Calculated properties

With r²SCAN, we obtain for Ti2Co4GaGe [R-3m, no. 166] an absorption cross section per particle volume (C_abs/V) for a small sphere immersed in water, 400 to 700 nm of 5.6 μm²/μm³ and an absorption cross section per particle volume (C_abs/V) for a small sphere immersed in water, 700 to 1350 nm of 3.1 μm²/μm³. With r²SCAN, we obtain for Ag2TiSnS4 [Pmn2_1, no. 31] a principal component of the electric field gradient at the silver site of 3.60 ×10²¹ V/m², a η_Q(Ag) of 0.88, a principal component of the electric field gradient at the titanium site of 1.43 ×10²¹ V/m², a η_Q(Ti) of 0.09, a Ti quadrupolar coupling constant C_Q (absolute value) of 8.56 MHz and a highest nuclear quadrupole resonance frequency of titanium of 1.83 MHz. Calculations on Ca2RuPdN [P4/mmm, no. 123] with r²SCAN yield an absorption cross section per particle volume (C_abs/V) for a small sphere immersed in water, 400 to 700 nm of 36 μm²/μm³ and an absorption cross section per particle volume (C_abs/V) for a small sphere immersed in water, 700 to 1350 nm of 4.9 μm²/μm³. With r²SCAN, we obtain for CrRuAs [P-62m, no. 189] a largest local spin moment inside an integration sphere of 3.25 Bohr magnetons.